Simulation summary

amorphous Ta<sub>2</sub>O<sub>5</sub> film surface with an areal OH density of 4.7/nm², reaction MoOF4 → MoOF3* + F*, simulation cell cross-section 1.27 nm²
functional: optB88-vdW//r2SCAN+rVV10
remark: r2SCAN+rVV10 missed its lab check on barriers; one patch of a glass that a learned potential made; the slab has a lower form
transition-state energy (relative to the separated reactants): -1.11 eV

Ru(CF3C(O)CC(CF3)O) adsorbed on Ru(0001)
functional: rev-vdW-DF2
longest C-F bond length within the adsorbate: 1.39 Å

AlN (wurtzite), Sc content 33.3% of cation sites, (0001) growth plane, +3% biaxial strain, disorder represented by a single quasi-random Al<sub>32</sub>Sc<sub>16</sub>N<sub>48</sub> supercell
functional: DFT-PBEsol
remark: not checked against measurements
longitudinal sound speed along c at open circuit: 8.00 km/s

Si(110), with one H on each top Si atom, reaction Si-H* + BCl3 → Si-BCl2* + HCl, 1.25 nm² cell
functional: r2SCAN+rVV10
length of the new B-Si bond in the product: 2.03 Å

the reaction SiBrCH3* → CH3* + SiBr* on Si-terminated C49-TiSi2(021) (axes a < c < b)
functional: optB88-vdW//rev-vdW-DF2
remark: not checked against measurements
reaction energy (each species adsorbed separately): -0.34 eV

hydroxylated monoclinic HfO2(-111), with 2.3 terminal OH and 2.3 bridging OH per nm², N atom (in C6H18HfN3O3; bonded to 2 C and Hf, and to Hf of the surface; one of 2 alike) of the adsorbed product of the step O-Hf(NMe2)3* + O3 → O-Hf(NMe2)2(NMeCH2-OOOH)* (earlier: Hf(NMe2)4 binds at O-H and loses NMe2 as HNMe2), coverage 0.76 per nm²
functional: r2SCAN on r2SCAN+rVV10 geometries
remark: the product may have lower forms
Bader charge of N (ground state): -1.31 e
Bader charge of N (with the core hole, counting its charge): -1.22 e
adsorbate's gain of Bader electrons with the core hole (which overstates the charge transfer): 0.22
range of the initial-state N 1s shifts over the like atoms (highest less lowest): 0.11 eV

gas-phase reaction Sb(SiH3)3 → Sb(SiH3)2 + SiH3
functional: a collision-limit estimate on ωB97M(2)//PBE0-D3(BJ)
remark: not checked against measurements
log10 of an upper bound on the high-pressure rate constant in s⁻¹ (200 °C): -9.5
log10 of an upper bound on the high-pressure rate constant in s⁻¹ (300 °C): -4.6
log10 of an upper bound on the high-pressure rate constant in s⁻¹ (400 °C): -1.1

amorphous In-Ga-Zn oxide (In:Ga:Zn = 4:1:1), O atom (bonded to 4 In; 2.94 Å from the defect) at an O vacancy holding one H (charge +1; as H on metal; the missing O was bonded to 2 In and 1 Ga; nearest metals In at 2.0 Å, In at 2.2 Å, Ga at 2.9 Å, In at 3.3 Å and In at 3.9 Å)
functional: HSE06 on r2SCAN geometries
remark: such values missed their lab check; a learned potential made the glass; includes a lasting rearrangement of the glass
quadrupole coupling C_Q of ¹⁷O: -2.09 MHz

clean α-Al<sub>2</sub>O<sub>3</sub>(0001), surface Al atom (bonded to 3 O, and to Cl of the adsorbate; 0.4 Å above the adsorbate-free surface's top heavy atom) beside reacted BCl3 (split into BCl2 (on Al and O) and Cl (on Al)), at a coverage of 0.73/nm²
functional: PBEsol ΔSCF on r2SCAN+rVV10 geometries
remark: its lab check passed, but had no case like this; its calibration, in a metal, may not carry over; other products may be lower
core-level Al 2p3/2 binding energy (from the vacuum level of the adsorbate-free surface, calibrated to one measured line): 79.29 eV

antipolar orthorhombic (Pbca) HfO<sub>2</sub> doped with 6.25 cat.% Al, charge-compensated by oxygen vacancies on 1.56% of the O sites, in-plane lattice fixed to the polar phase's (111) plane at -2% biaxial strain, most stable orientation of this phase, one Hf<sub>30</sub>Al<sub>2</sub>O<sub>63</sub> special quasirandom structure
functional: DFT-r2SCAN
remark: not checked against measurements; the polar phase is strongly distorted
energy relative to the polar Pca21 film: 4.4 meV per formula unit

β-Si<sub>3</sub>N<sub>4</sub>, interstitial Ta atom (Ta<sub>i</sub>), charge -2, spin 1/2, about C1 symmetry, nucleus: Si with 4 N at 1.73 to 1.76 Å, 3.51 Å from the atom with the most spin
functional: DFT-HSE06
remark: a lower, rearranged state exists; the isotropic part lacks core polarization
isotropic ²⁹Si hyperfine coupling a: -9.06 MHz
axial ²⁹Si hyperfine coupling b (A∥ = a + 2b): -0.30 MHz

monoclinic ZrO<sub>2</sub>, Al atom occupying a Zr lattice site (AlZr), q = 0, S = 1/2, approximately C1 symmetry
functional: PBEsol on HSE06 geometries
remark: a lower, rearranged state exists
net spin on all the Al atoms: -0.01 electrons
net spin on all the O atoms: 1.04 electrons
net spin on all the Zr atoms: -0.03 electrons

O_i in amorphous InGaZnO<sub>4</sub> generated with a cooling rate of 270 K/ps, at a site where it rests at charge 0 as a peroxide ion, with O bonded to In at 2.17 Å, In at 2.23 Å, In at 2.24 Å, and O bonded to Ga at 1.90 Å, In at 2.25 Å, Fermi level at the conduction band minimum, against ½O2
functional: DFT-HSE06
remark: a learned potential made the glass; not checked against measurements, and a related check on crystals missed; one site in one model
formation energy (charge 0): 0.98 eV
formation energy (charge -2): -1.15 eV

gaseous MoMe, name: methylmolybdenum
functional: binary-encounter-Bethe (BEB) theory on Hartree-Fock orbitals with an ωB97M-V threshold
remark: not checked against measurements; Hartree-Fock's electronic state may differ from DFT's
total electron-impact ionization cross section at 50 eV: 9.27 Å²
total electron-impact ionization cross section at 70 eV: 9.41 Å²
total electron-impact ionization cross section at 100 eV: 8.93 Å²
total electron-impact ionization cross section at 200 eV: 6.91 Å²
total electron-impact ionization cross section at 500 eV: 4.00 Å²
total electron-impact ionization cross section at 1000 eV: 2.41 Å²

the reaction SiBr3CH3* → SiBr2CH3* + Br* on Si-terminated Mo3Si(110)
functional: harmonic transition-state theory on rev-vdW-DF2
remark: this method missed its lab check on barriers; an adsorbed state has a lower form, perhaps behind a barrier; DFT didn't follow the whole path
log10 of the forward rate constant in s⁻¹ (200 °C): 10.4
log10 of the forward rate constant in s⁻¹ (300 °C): 10.8
log10 of the forward rate constant in s⁻¹ (400 °C): 11.0

AlN(0001), with NH2 on three in four of the top Al atoms and NH3 on the rest, bis(ethylbenzene)molybdenum adsorbed, 1.00 nm² cell, gas at 10 Pa
functional: transition-state theory on optB88-vdW//r2SCAN+rVV10
remark: not checked against measurements; a structure isn't fully relaxed; the polar slab has an unscreened field
log10 of the equilibrium fractional coverage by the intact molecule, ignoring reactions (250 °C): -3.7

Sc in P63/mmc, slip by 1/3[-12-10] on (10-11)
functional: LDA on r2SCAN geometries
remark: not checked against measurements
unstable stacking fault energy (relaxed only along the normal): 537 mJ/m²

an O vacancy near the interface of amorphous HfO2 on monolayer MoS2, 3.1 Å into the amorphous HfO2 from interface 1, total charge +1, reaction: H in the O vacancy → the vacancy + H on a nearby anion
functional: HISS + transition-state theory with a kT/h prefactor
remark: one path at one site in one model; the products have a lower arrangement; not checked against measurements
log10 of the zero-point-corrected reverse rate per second (at 125 °C): 7.6
log10 of the zero-point-corrected reverse rate per second (at 400 °C): 10.0

wurtzite GaN in P63mc, Hg on Ga's site, net spin 1 μB at charge 0 and 0 μB at charge -1
functional: DFT-HSE06
remark: such values missed their lab check
relaxation energy (charge 0, from the geometry of charge -1): 0.36 eV
Huang Rhys factor (charge 0, from the geometry of charge -1): 11
effective phonon energy (charge 0, along the 0/-1 configuration coordinate): 25 meV
relaxation energy (charge -1, from the geometry of charge 0): 0.44 eV
Huang Rhys factor (charge -1, from the geometry of charge 0): 12
effective phonon energy (charge -1, along the 0/-1 configuration coordinate): 29 meV

the reaction WCp2* + O* → W(Cp)* + cyclo[CH(O)CHCHCHCH]* on W(110)
functional: harmonic transition-state theory on optB88-vdW//rev-vdW-DF2
remark: the same calculation in rev-vdW-DF2 missed its lab check on barriers; the saddle is only one stage's, and another may be higher; DFT didn't follow the whole path
log10 of the forward rate constant in s⁻¹ (200 °C, per site at unit coverages): -11.4
log10 of the forward rate constant in s⁻¹ (300 °C, per site at unit coverages): -7.2
log10 of the forward rate constant in s⁻¹ (400 °C, per site at unit coverages): -4.3
log10 of the backward rate constant in s⁻¹ (300 °C, per site at unit coverages): 6.9

gaseous ZrCpF, name: (cyclopentadienyl)fluorozirconium
functional: binary-encounter-Bethe (BEB) theory on Hartree-Fock orbitals with an ωB97M-V threshold
remark: not checked against measurements; Hartree-Fock's electronic state may differ from DFT's
peak total electron-impact ionization cross section: 16.2 Å²
electron energy at the peak of the ionization cross section: 74 eV

gaseous Te(iPr)Cl, name: chloro(isopropyl)tellurium
functional: ωB97M-V//ωB97X-D3(BJ)
remark: not checked against measurements
vertical ionization energy: 8.16 eV
adiabatic ionization energy: 8.08 eV
vertical electron affinity: 0.32 eV
adiabatic electron affinity: 1.51 eV
anion vertical detachment energy: 2.57 eV

hydroxylated anatase TiO<sub>2</sub>(001) at a terminal OH coverage of 4.7 nm⁻², surface O atom (bonded to Ti, and to Ti of the adsorbate; 0.3 Å below the adsorbate-free surface's top heavy atom) beside the adsorbed product of the step O-Ti(OiPr)3* + O3 → O-Ti(OiPr)2(OCMe2-OOOH)* (earlier: Ti(OiPr)4 binds at O-H and loses OiPr as iPrOH), at a coverage of 0.78/nm²
functional: r2SCAN ΔSCF on r2SCAN+rVV10 geometries
remark: its lab check passed, but had no case like this; the real surface's full reconstruction is left out; the product may have lower forms
core-level O 1s binding energy (from the vacuum level of the adsorbate-free surface, calibrated to one measured line): 535.42 eV
core-level O 1s binding-energy shift (relative to the substrate's own line): -0.24 eV
initial-state part of the O 1s shift (relative to the substrate's own line): -0.47 eV
final-state (screening) part of the O 1s shift (relative to the substrate's own line): 0.23 eV

hcp Re in P6<sub>3</sub>/mmc, no. 194, (10-10) single crystal, transport along [-12-10], fully diffuse surface scattering (p = 0)
functional: PBEsol + a Boltzmann size-effect model
remark: not checked against measurements; the lattice has imaginary phonons at 295 K in one or more functionals
square-wire resistivity at 295 K (5 nm wide): 29.4 μΩ cm
square-wire resistivity at 295 K (10 nm wide): 21.5 μΩ cm
square-wire resistivity at 295 K (20 nm wide): 17.6 μΩ cm

amorphous SiO2 with 4.1 OH per nm², Mo(CO)6 adsorbed on a full inhibitor layer of CF3COOH (bound by CF3COOH + OH* → C2O2F3* + H2O; 3.4 per nm²), 1.45 nm² cell, gas at 10 Pa
functional: transition-state theory on HSE06-D3(BJ)//r2SCAN+rVV10
remark: not checked against measurements; one patch of a glass that a learned potential made; the slab has a lower form; with estimated vibrations
log10 of the equilibrium fractional coverage by the intact molecule, ignoring reactions (250 °C): -8.4

reactant complex of the gas-phase reaction Ti(N(CH3)2)4 + SiH(NH2)3 → TiH(N(CH3)2)3 + Si(NH2)3(N(CH3)2), singlet; second reactant: a molecular model of a hydride on nitride; surface modeled: silicon nitride
functional: ωB97M-V//ωB97X-D3(BJ)
remark: not checked against measurements
enthalpy at 298 K relative to the separated reactants: -10.2 kJ/mol

CH<sub>3</sub>CH<sub>2</sub>O(ads) → CH<sub>3</sub>CHO(ads) + H(ads) on the Rh(111) surface
functional: r2SCAN+rVV10//rev-vdW-DF2
remark: the same calculation in rev-vdW-DF2 missed its lab check; the slab's lower magnetic state isn't used
activation barrier from the adsorbed reactant: 0.56 eV

isolated neutral Ne–Ge diatomic system, pair energy minus the sum of the isolated-atom energies, lowest state found
functional: scalar-relativistic CCSD(T)
remark: not checked against measurements
interaction energy (0.45 Å apart): 876.7 eV
interaction energy (0.5 Å apart): 645.4 eV
interaction energy (0.6 Å apart): 373.4 eV
interaction energy (0.8 Å apart): 138.5 eV
interaction energy (0.9 Å apart): 82.48 eV
interaction energy (1 Å apart): 49.40 eV

B-Nb<sub>2</sub>O<sub>5</sub> in C2/c, no. 15, Sb atom occupying a Nb lattice site (SbNb)
functional: DFT-HSE06
remark: this charge state isn't settled
distance from the Sb atom to its nearest neighbour, O (charge +2): 1.88 Å
displacement of the Sb atom from the lattice site (charge +2): 0.18 Å
distance from the Sb atom to its nearest neighbour, O (charge +1): 1.94 Å
displacement of the Sb atom from the lattice site (charge +1): 0.23 Å
distance from the Sb atom to its nearest neighbour, O (charge 0): 1.91 Å
displacement of the Sb atom from the lattice site (charge 0): 0.14 Å

bixbyite In2O3 in Ia-3, Mn on In's site, charge 0, spin 2, on the In site with 6 O at a mean 2.19 Å, about C2 symmetry, nucleus: In with 6 O at 2.14 to 2.20 Å, 3.39 Å from the atom with the most spin, mean of 2 alike
functional: r2SCAN on HSE06 geometries
quadrupole coupling eQVzz/h of ¹¹⁵In: 146 MHz
net spin on the atom (in its Voronoi cell): 0.003 electrons

tetragonal (P42/nmc) HfO2 with Gd on 3.12% of the cation sites and Nb on 3.12% of the cation sites, stress-free, one quasi-random Hf30GdNbO64 cell
functional: r2SCAN+rVV10
mean Born effective charge of Gd: 4.05 e
mean Born effective charge of Hf: 5.29 e
mean Born effective charge of Nb: 5.95 e
mean Born effective charge of O: -2.63 e

gaseous Ga(iPr)3
functional: PBE0-D3(BJ)
Ga-C distance (centre to ligand): 1.987 Å
intrinsic atomic orbital charge on the central Ga: 0.83 e
Bader charge on the central Ga: 1.26 e